Simulation summary

Crystal, Space group, Method, θ_D from the mean sound velocity [K]
Cu2InBTe4, I-4, DFT-PBEsol, 237.9
CoFePbTa, F4̄3m, DFT-PBEsol, 299.4
Rh₅Sn₃, Cmmm, DFT-PBEsol, 359.6
Ta2NbPd, P4/mmm, DFT-PBEsol, 297.3
Ba₂S₃Sr, P3̄m1, DFT-PBEsol, 274.3
BaLaMg₂, P4/mmm, DFT (r2SCAN), 198.0
AgGeInTe₄, I4̄, DFT (r2SCAN), 152.5
MoNb₂Pt, P4/mmm, DFT-PBEsol, 312.0